[GGA-PBE] Ti2Fe4GeC in R-3m, no. 166 (remark: doubtful: it includes the strain energy of another functional's geometry): heat of formation = 0.12 eV/atom
[rSCAN] Au3In in P-3m1 (remark: doubtful: it includes the strain energy of another functional's geometry): heat of formation = -0.02 eV/atom
[GGA-PBEsol] PZT 50/50 (Pb2ZrTiO6) in P4mm, no. 99: heat of formation = -2.44 eV/atom
[PET-OMAD-S (machine-learned potential)] Ti3AlC2 in P63/mmc: heat of formation = -0.84 eV/atom
[SevenNet-0 (machine-learned potential)] In2AlP2As in P3m1, no. 156: heat of formation = -0.32 eV/atom
[r²SCAN] CaSrSn2Se6 in Imm2, no. 44: heat of formation = -1.00 eV/atom
[GGA-PBE] TiSnS2Se2 in P3m1, no. 156 (remark: doubtful: it includes the strain energy of another functional's geometry): heat of formation = -0.73 eV/atom
[LDA] FeCoB2 in Pmn21, no. 31 (remark: doubtful: it includes the strain energy of another functional's geometry): heat of formation = -0.47 eV/atom
[GGA-PBE] 2H-AuAlO2 in P63/mmc: heat of formation = -1.89 eV/atom
[LDA] In4Te2SeS in P3m1, no. 156, P3m1 order with 12% unlike pairs: heat of formation = -0.41 eV/atom
[PET-MAD-S 1.6 (machine-learned potential)] copper(II) selenide (CuSe) in P63/mmc, no. 194, started as NiAs type (remark: doubtful: it includes the strain energy of another functional's geometry): heat of formation = -0.08 eV/atom; vs measured: CuSe (α, P63/mmc): formation enthalpy = -39.5 kJ/mol (298.15 K, direct synthesis calorimetry)
[GGA-PBE] Hg4Cr2As3I3 in Pm, no. 6, spins ferromagnetic (remark: doubtful: it includes the strain energy of another functional's geometry): heat of formation = 0.01 eV/atom
[MACE-MPA-0 (machine-learned potential)] LaTiSc2O6 in R32, no. 155: heat of formation = -3.34 eV/atom
[r²SCAN] Ta4Ge3 in R3m, no. 160 (remark: doubtful: it includes the strain energy of another functional's geometry): heat of formation = 0.13 eV/atom
[GGA-PBE] V2Al5Ge5 in Cmcm, no. 63: heat of formation = -0.15 eV/atom
[PET-MAD-S 1.6 (machine-learned potential)] Li2PbPSb in P4mm, no. 99: heat of formation = -0.19 eV/atom
[LDA] Sr2OCl2 in Cmmm, no. 65: heat of formation = -2.74 eV/atom
[SevenNet-l3i5 (machine-learned potential)] Ca2ZrTiO6 in I4/m, no. 87: heat of formation = -3.15 eV/atom
[PW91] VPF in Cmmm, no. 65 (remark: not the ground state): heat of formation = -1.28 eV/atom
[PBE+U] La3FeWO9 in P63: heat of formation = -3.11 eV/atom
[LDA] HfSnTi2O8 in P2 (remark: doubtful: it includes the strain energy of another functional's geometry): heat of formation = -3.11 eV/atom
[PBEsol+SOC] ZrMoN2 in P-3m1: heat of formation = -1.05 eV/atom
[GGA-PBEsol] GeSnS2Se2, sheet: heat of formation = -0.27 eV/atom
[PET-OMat-S (machine-learned potential)] Zr3ZnN in Cmcm, no. 63: heat of formation = -0.94 eV/atom
[TPSS] double perovskite strontium magnesium tungstate in I4/m, no. 87 (remark: doubtful: it includes the strain energy of another functional's geometry): heat of formation = -2.79 eV/atom
[PET-OMat-S (machine-learned potential)] YScInN3 in Cm, no. 8: heat of formation = -1.13 eV/atom
[LDA] CaHfNi2C2 in P-4m2, no. 115: heat of formation = -0.32 eV/atom
[GGA-PBE] LaBiGa2O6 in P-3m1 (remark: doubtful: it includes the strain energy of another functional's geometry): heat of formation = -1.99 eV/atom
[PBE+D3(BJ)] Ir2Se3Te in P3m1, no. 156: heat of formation = 0.05 eV/atom
[WC] SrZrO3 in P4/mbm (remark: doubtful: it includes the strain energy of another functional's geometry): heat of formation = -3.36 eV/atom; vs measured: SrZrO3 (Pnma): formation enthalpy = -1767.3 kJ/mol, or -3.6634 eV/atom (298 K)
[LDA] scandium tantalate (ScTaO4) in Pmn21, no. 31 (remark: doubtful: it includes the strain energy of another functional's geometry): heat of formation = -3.40 eV/atom
[PBE+D3(BJ)] magnesium telluride (MgTe) in Fm-3m, no. 225, started as P3221: heat of formation = -0.84 eV/atom; vs measured: MgTe (wurtzite, P63mc): formation enthalpy = -209.2 kJ/mol (298 K)